Calculated properties

Rb2TiCl5F (I4mm) by r²SCAN+rVV10 => average electron effective mass 3.20 m_e
NaBi2USe6 (R3) by r²SCAN+rVV10 => average electron effective mass 6.50 m_e
ordered Ba1.5Ca1.5MoN4 (P212121) by r2SCAN => average electron effective mass 1.50 m_e
Al2VF9 (P-3m1) by r²SCAN+U => average electron effective mass 25.00 m_e